Calculated properties

| Compound | Case | Functional | Remark | Relaxation energy (charge -2, from the geometry of charge -1) [eV] | Huang Rhys factor (charge -2, from the geometry of charge -1) |
|---|---|---|---|---|---|
| monoclinic HfO2 | point defect B(i), total spin moment of 0 μB in the -1 charge state and 1 μB in the -2 charge state | r²SCAN | one charge is never the lowest (negative U); from an extrapolated curve; such values missed their lab check | 1.40 | 39 |